Computed values

With DFT-PBEsol, we obtain for monoclinic Zn2Mg2Se3S [Pc] a mean electronic dielectric constant ε∞ of 5.626 and a long-wavelength index of refraction (isotropic average) of 2.372.